r²SCAN run on CNTiZr [P4/mmm], +1.5% uniaxial strain parallel to [100] finished: lowest ω_opt(Γ) (< 0 if imaginary) = 218.7 cm⁻¹
PET-OMat-S (machine-learned potential) run on CoPtIr2Si4 [Pm] finished: bulk modulus K = 195 GPa